Calculated properties

epsilon-Cu3Sn [Cmcm, No. 63], (130) face, outermost layer a half-occupied layer of Cu2Sn2, subsurface Cu3Sn, 4 Cu and Cu2Sn2 by r²SCAN → Δz of surface Cu (positive away from the slab center) -0.30 angstrom, Δz of surface Sn (positive away from the slab center) 0.00 angstrom
Ba3Sr3Sb2N2 [P6_3/mmc, No. 194], C dopant on a N site by r2SCAN+rVV10 with HSE06 band edges → ZPL (h⁺ capture at q = -1) 0.84 eV, Franck–Condon shift for hole capture at charge -1 0.32 eV, average phonon energy for hole capture in charge state -1 26 meV, Huang–Rhys factor (lower bound) for hole capture in the -1 charge state 12.0, classical NMP hole-capture barrier (initial charge state -1) 0.22 eV, free-to-bound emission peak (radiative hole capture, initial q = -1) 0.52 eV
baddeleyite (ZrO2), Ca dopant on a Zr site adjacent to a La dopant on a Zr site by HSE06 (remark: the host may rearrange around Ca_Zr–La_Zr(0); the host may rearrange around Ca_Zr(0)) → binding energy of the complex (positive means attraction) for Ca_Zr^{0} + La_Zr^{0} -> (Ca_Zr-La_Zr)^{0} 0.75 eV
Cr3(PO4)2 [P2_1/c, No. 14], neutral O vacancy, Wyckoff position 4e at (0.22, 0.67, 0.82), O-rich limit by r2SCAN+U → formation energy E_f 4.39 eV
Cu2GaAlTe4 [I-4, No. 82], (101) face, outermost layer Te, subsurface Al, from the bulk band edges by HSE06 → IP 5.30 eV
AgAlTeS [Cc, No. 9], (11-1) face, outermost layer Te, subsurface Al, from the bulk band edges by r2SCAN+rVV10 → CBM depth below vacuum 3.86 eV
Ba4Ti3O10 [I4/mmm, No. 139], (001) face, outermost layer BaO, subsurface TiO2, from the bulk band edges by HSE06 → CBM depth below vacuum 0.54 eV
CdC4N2H4Cl2 [C2/m, No. 12], Se dopant on a Cl site by r2SCAN+rVV10 with HSE06 band edges → trap level Et − Ev (0/+1) 1.46 eV, trap depth Ec − Et (0/+1) 2.39 eV, trap level Et − Ev (-1/0) 2.45 eV, trap depth Ec − Et (-1/0) 1.40 eV